First-principles data

DD-PBE0 on HSE06 geometries gives a complex of a Cd atom occupying a Ga lattice site and a S atom occupying a N lattice site in alpha-gallium nitride (charge +1, spin 1/2, about C1 symmetry, nucleus: S with 3 Ga at 2.22 to 2.24 Å and 1 Cd at 2.40 Å, part of the defect, 3.48 Å from the atom with the most spin) a CQ(³³S) of 6.44 MHz and a spin density integrated over the atom's Voronoi cell of 0.017 electrons.
hybrid DFT (HSE06) predicts that N on Si's site near the interface of nitrided SiO2 on Si(001) (2.6 Å into the Si from interface 1) (remark: one site in one model; includes a wider rearrangement of the stack; its rebonding leaves an atom further out short of a bond; this method missed its lab check) has an Et − Ev (+1/0), Si of 0.11 eV.
DD-RSH-CAM predicts that Re on Bi's site in rhombohedral Bi2Se3 [R-3m] (remark: a further charge may be stable; this method missed its lab check) has a highest stable charge q of 1 e and a lowest stable defect charge state of 0.00 e.
PBEsol ΔSCF on r2SCAN+rVV10 geometries gives a surface Ni atom (bonded to 9 Ni, and to Cl of the adsorbate; level with the adsorbate-free surface's top heavy atom; one of 7 alike) beside the adsorbed product of the step MoCl5 → MoCl4* + Cl* on Ni(111) (clean surface) (coverage 1.20 per nm²) (remark: its lab check passed, but had no case like this; its calibration, in a metal, may not carry over; the product may have lower forms; about the mean of a spin-split line) a binding energy of the Ni 2p3/2 photoemission line (zero at the Fermi level, calibrated using one measured line) of 851.66 eV.
r2SCAN+rVV10//rev-vdW-DF2 predicts that CH2CCH2* → CH2CCH* + H* on Co(0001) (remark: not checked against measurements; the program warned about an electronic state) has a reaction energy relative to isolated adsorbed species, without coadsorbate interactions of -0.80 eV.
r2SCAN+rVV10 gives a shorted capacitor of polar (Pca21) Hf0.5Zr0.5O2 (111) between Pt(111) electrodes (6 cation planes thick, ordered alloy, fcc Pt strained to fit the film, abrupt single-domain model, polarization counted from cubic fluorite, with 1/2 N added for each outermost cation at its top interface, polarized away from the top interface) (remark: not checked against measurements; an electrode reconstructed; an electrode reconstructed in the reference capacitor) an n-type Schottky barrier shift at the top interface with respect to the stoichiometric case of 0.45 eV.
rev-vdW-DF2 predicts that Al(CH3CH(CH2)CH3)(dmap) adsorbed on Al/Cu-terminated θ-CuAl2(101) (dmap: 1-dimethylamino-2-propoxide) has a smallest bond length between Al of the adsorbate and Cu of the surface of 2.38 Å, a minimum Al(ads)-Al(surf) bond distance of 2.90 Å, a smallest bond length between O of the adsorbate and Al of the surface of 1.87 Å, a r(Al–C) within the adsorbate of 1.99 Å, a r_max(C–C), adsorbate-internal bonds of 1.54 Å and a r(Al–O) within the adsorbate of 1.90 Å.
r2SCAN ΔSCF predicts that a Hf atom (bonded to 6 O at 2.01 to 2.20 Å and 1 H at 2.30 Å; bonded to the added H; 3.0 Å into the orthorhombic Hf0.5Zr0.5O2 from the electrode's outer plane that the polarization points away from) at interstitial H (0.9 Å outside the electrode's outer plane that the polarization points away from) in a stack of metal–insulator–metal stack of o-Hf0.5Zr0.5O2 and two W(001) contacts, enriched in oxygen by 6.0 atoms per nm² (remark: atoms' shifts narrowly missed their lab check; one small model of the interface; the stack has a lower, rebuilt form; the shift's zero is unsure by a few tenths of an eV; the frozen core made Hf's shifts 21% too large in test molecules) has a Hf 4f core-level binding-energy shift relative to the mean line 3 to 5.5 Å from the metal in the defect-free orthorhombic Hf0.5Zr0.5O2 of -0.11 eV.
LAK on r2SCAN geometries gives an O atom (bonded to 3 Ga; 3.06 Å from the defect) at an O vacancy (charge 0; the missing O was bonded to 3 Ga; nearest metals Ga at 1.5 Å, Ga at 1.7 Å, Ga at 2.4 Å, Ga at 3.1 Å and Ga at 3.4 Å) in amorphous Ga-Zn-O with Ga:Zn = 5:1 (remark: such values missed their lab check; a learned potential made the glass) a nuclear quadrupole coupling constant C_Q of ¹⁷O of 6.63 MHz.
hybrid DFT (HSE06) gives a complex of substitutional Au and the vanadium interstitial in diamond cubic silicon (charge +2, spin 1, about C2v symmetry, nucleus: Au with 4 Si at 2.42 to 2.48 Å and 1 V at 2.75 Å, part of the defect, 2.75 Å from the atom with the most spin) (remark: transition-metal guests' couplings missed their lab check) a smallest-magnitude principal value of the ¹⁹⁷Au hyperfine tensor of -3.93 MHz, an intermediate-magnitude principal value of the ¹⁹⁷Au hyperfine tensor of 10.3 MHz, a largest-magnitude ¹⁹⁷Au hyperfine A-tensor eigenvalue of 12.3 MHz and a core-polarisation part of the ¹⁹⁷Au Fermi-contact coupling of 0.84 MHz.
RPBE on r2SCAN geometries gives Os diffusing by the vacancy mechanism in tungsten [No. 223] (on W's site, paired with a vacancy of W) (remark: not checked against measurements) an Em (3D) of 3.37 eV, a highest transition-state energy among the impurity hops, referenced to the ground-state impurity–vacancy complex of 3.37 eV and a solute–vacancy binding energy (positive = attractive) of 0.22 eV.
DFT (PBEsol) predicts that a 2-atom Nb cluster on bare rutile TiO2(110) (lowest form found, unreacted with the surface) (remark: the same calculation in r2SCAN+rVV10 missed its lab check; rests on an intact structure that is metastable against reacting with the surface; the program warned about an electronic state; its magnetic state differs between methods; depends on the slab's thickness) has an average binding energy per atom of the supported cluster, free-atom reference (positive = bound) of 5.96 eV.
PBEsol at r2SCAN's lattice gives a complex of a B atom occupying a Ga lattice site and an O atom occupying an As lattice site in zinc-blende gallium arsenide (charge +1, Cs symmetry, local vibrational mode: the 3rd highest of 4) (remark: the structure may be metastable in r2SCAN) a vibrational wavenumber in the harmonic approximation using a cell with 64 sites and a single k point of 443 cm⁻¹.
r2SCAN+rVV10 predicts that a gain peak (mostly the bend of CH bonded to two C and Ru) in the infrared difference spectrum (after less before, reacting groups only, field normal to the surface, 20 cm-1 line width) of the step Cu(acac)2 → Cu(acac)* + acac* on bare Ru(0001) (1.0 nm² cell) (remark: such values missed their lab check in r2SCAN+rVV10; the product may have lower forms) has a harmonic frequency ω of 1400 cm⁻¹.
harmonic transition-state theory on optB88-vdW//rev-vdW-DF2 gives the reaction AlH(CH3)2* → AlH(CH3)* + CH3* on Al/Sc-terminated Al3Sc(111) precovered with 8.6 CH3 per nm² (1.16 nm² cell) (remark: the same calculation in rev-vdW-DF2 missed its lab check on clean surfaces' barriers) a log10(k1/s⁻¹), forward step, T = 200 °C of -7.8, a log10(k1/s⁻¹), forward step, T = 300 °C of -4.6, a log10(k1/s⁻¹), forward step, T = 400 °C of -2.4 and a log10 of the probability of reaction per impinging gas molecule at 300 °C, provided the layer does not block it of -15.6.
binary-encounter-Bethe (BEB) theory on G0W0 levels//ωB97X-D3(BJ) predicts that gaseous SiF3(NH2) (name: aminotrifluorosilane) (remark: this method missed its lab check) has a maximum total electron-impact ionization cross section of 8.07 Å².